Computed values

| compound | symmetry | case | functional | remark | formation energy from the elements [eV per atom] |
|---|---|---|---|---|---|
| Ru4Co9Cu | P3m1 | - | PET-OMat-S (machine-learned potential) | - | 0.1 |
| HfPtSe$_2$Te$_2$ | Cm | - | HSE06+D3(BJ) | doubtful: it includes the strain energy of another functional's geometry | -0.8 |
| Li3PSO3 | Cm | - | r2SCAN meta-GGA | - | -2.2 |
| intermetallic TaCo$_8$ | I4/mmm | - | DFT-LDA | doubtful: it includes the strain energy of another functional's geometry | 0.0 |
| intermetallic W$_2$Ru$_2$CuNi$_3$ | Fmmm | - | MACE-MPA-0 (machine-learned potential) | - | 0.0 |
| intermetallic ZrTi$_4$Pt | Cmmm | - | GGA-PBEsol | - | -0.4 |
| IrGa4Al | I4/mcm | - | OFR2 | - | -0.3 |
| Cs$_5$AuAs$_2$ (cesium gold arsenide) | R$\bar{3}$m | - | r2SCAN meta-GGA | - | -0.5 |
| W4Mn | I4/m | - | SevenNet-0 (machine-learned potential) | - | -0.1 |
| Ni$_5$Se$_2$Si | I4/mmm | - | rVV10 | - | -0.3 |
| ScTl$_5$S$_4$ (scandium thallium sulfide) | C2/m | freestanding sheet, 1L nanosheet | DFT-LDA | doubtful: it includes the strain energy of another functional's geometry | -0.7 |
| AlCs$_2$F$_4$H | P4/mmm | - | DFT-LDA | doubtful: it includes the strain energy of another functional's geometry | -2.8 |
| Ag$_6$ZrSnSe$_8$ (silver zirconium tin selenide) | Amm2 | - | PET-OMat-S (machine-learned potential) | - | -0.3 |
| SSb$_2$Te$_2$ | P2/m | freestanding sheet, 1L nanosheet | r2SCAN+D3(BJ) | - | -0.1 |
| HfSTe | P3m1 | - | r2SCAN+D3(BJ) | - | -1.4 |
| GeNi$_2$SiTa$_2$ | Pmc2$_1$ | - | SevenNet-0 (machine-learned potential) | - | -0.6 |
| plumboselite (Pb3SeO5) | Cmc21 | - | DFT-LDA | doubtful: it includes the strain energy of another functional's geometry | -1.4 |
| La$_2$Ni$_2$Pd$_4$B (lanthanum nickel palladium boride) | I4/mmm | - | GGA-PBEsol | - | -0.6 |
| Fr$_3$FeF$_6$ (francium iron fluoride) | Fm$\bar{3}$m | - | GGA-PBEsol | - | -2.5 |
| Ba2TbNbO6 | I4/m | - | GGA-PBEsol | - | -3.2 |
| Ag2RhCl6 | R-3, No. 148 | - | r2SCAN+D3(BJ) | - | -0.7 |
| Y2SnC | P63/mmc | - | DFT-LDA | doubtful: it includes the strain energy of another functional's geometry | -0.6 |
| intermetallic Ti$_6$Rh$_7$Al$_{16}$ | Fm$\bar{3}$m | - | MACE-MPA-0 (machine-learned potential) | - | -0.7 |
| B2Al8P2Sb7As | Pm | - | MACE-MPA-0 (machine-learned potential) | - | -0.1 |